Simulation summary

* CsLiOsCl6 in P312: r²SCAN+rVV10 ⟨q_Bader⟩(Cs) 0.90 e, ⟨q_Bader⟩(Li) 0.91 e, ⟨q_Bader⟩(Os) 1.54 e, ⟨q_Bader⟩(Cl) -0.56 e
* SrCu2As2 in I4/mmm: r2SCAN ⟨q_Bader⟩(Sr) 1.43 e, ⟨q_Bader⟩(Cu) 0.13 e, ⟨q_Bader⟩(As) -0.84 e